Q: What does DFT (PBEsol) give for Pb2Si (Fm-3m)?
A: The volume is 28.3 Å³/atom.

In the lab, BaSe (NaCl type, Fm-3m) at ambient pressure shows a smallest direct gap of 3.66 eV (single crystal, 2 K, direct gap at X point).
Task: estimate the GW (G₀W₀@PBE) result for B1 barium selenide (at 2 GPa).
Answer: calculated smallest direct gap 3.180 eV

Task: estimate the PET-OMAD-S (machine-learned potential) result for GaScIn2N4 (R-3m).
Answer: elastic constant C44 90.27 GPa, Poisson's ratio (Hill average) 0.283, longitudinal speed of sound in a polycrystal 6.578 km/s, transverse speed of sound in a polycrystal 3.620 km/s and elastic Debye temperature 533.2 K

Q: What does DFT (PBE) give for Ti2NbCN2 (I4mm) (remark: doubtful: it includes the strain energy of another functional's geometry)?
A: The formation energy is -1.21 eV/atom.